r2SCAN gives PtSnS (space group Pca2_1) a mh* along b of 0.31 m0, a mh* (∥ a) of 0.70 m0 and a hole effective mass along [001] of 0.76 m0.
HSE06 predicts that C14H12AgN3O5 (space group P-1) has a calculated smallest direct band-gap energy Eg,dir of 3.38 eV and a calculated band gap in the presence of spin-orbit coupling of 3.31 eV.